First-principles data

We ran harmonic transition-state theory on rev-vdW-DF2 on the reaction Ni(iPr-amd)2* → Ni(CH3CH(CH3)NC(CH3)NC(CH3)CH3)(iPr-amd)* + H* on Al/Ni-terminated NiAl(110) precovered with 0.6 iPr-amd per nm² (1.64 nm² cell, iPr-amd: N,N'-diisopropylacetamidinate) (remark: this method missed its lab check on clean surfaces' barriers; the layer rearranges into a higher form than its reference, and a lower one may exist; may be too fast, as any rise to the separated fragments isn't counted) and found that its log10(k$_1$/s⁻¹), forward step, T = 200 °C is 0.5, its log10(k$_1$/s⁻¹), forward step, T = 300 °C is 2.7 and its log10(k$_1$/s⁻¹), forward step, T = 400 °C is 4.3.
We ran LDA on r2SCAN+rVV10 geometries on the short-circuited IrO$_2$(100)/Pca2_1-Hf$_{0.5}$Zr$_{0.5}$O$_2$(001)/IrO$_2$(100) heterostructure with each electrode terminated by its O plane (8 cation planes thick, ordered alloy, rutile IrO2 strained to fit the film, abrupt single-domain model, polarization counted from cubic fluorite, with 1 O added for each outermost cation at its top interface, polarized toward the top interface) (remark: not checked against measurements; carriers spilled into the film in r2SCAN+rVV10, so barriers and fields reflect a pinned band edge, not the interface; the reference film became distorted at an interface) and found that its Δ(E$_{CBM}$ − E$_F$) at the top interface relative to the stoichiometric termination is 3.07 eV.